Calculations on the reaction O-H* + HfCpCl3 → O-HfCl3* + CpH (HfCpCl3 = trichloro(cyclopentadienyl)hafnium) at a full inhibitor layer of acetic acid (bound by AcOH + OH* → C2H3O2* + H2O; 3.4 per nm²), less one molecule per cell, on amorphous SiO2 with 4.1 OH per nm² (1.45 nm² cell, gas at 10 Pa) with transition-state theory on HSE06-D3(BJ)//r²SCAN+rVV10 (remark: not checked against measurements; one patch of a glass that a learned potential made; the slab has a lower form; with estimated vibrations) yield a log10(k/s⁻¹) from the adsorbed state at 250 °C of -2.5.